Simulation summary

crystal	symmetry	system	theory	remark	result
B2 AlRu	Pm-3m	Ag_Al center	r²SCAN	not checked against measurements	relaxation volume 4.3 Å³; slope of the formation energy with tensile biaxial strain in the (001) plane -64 meV/%; slope of the formation energy with tensile strain under uniaxial stress along [100] -22 meV/%
Al	Fm-3m	Cu on Al's site	GGA-PBEsol	this method missed its lab check	relaxation volume -6.6 Å³; slope of the formation energy with tensile biaxial strain in the (111) plane 38 meV/%; slope of the formation energy with tensile strain under uniaxial stress along [100] 10 meV/%
β-Ga2O3	C2/m	C on O's site next to Si on Ga's site, in its lowest form at each charge	HSE	not checked against measurements	relaxation volume (charge -1, Fermi level at the valence band top) 3.7 Å³; relaxation volume (charge -1, Fermi level at the conduction band bottom) -3.7 Å³; slope of the formation energy with tensile biaxial strain in the (001) plane (charge -1, Fermi level at the valence band top) -77 meV/%; slope of the formation energy with tensile strain under uniaxial stress along [100] (charge -1, Fermi level at the valence band top) -60 meV/%
AlNi	Pm-3m	Ag_Ni center	r²SCAN	-	relaxation volume (216-site supercell) 8.6 Å³; distance from the defect atom to the nearest Al atom 2.58 Å; Bader charge of the Ag defect atom -1.67 e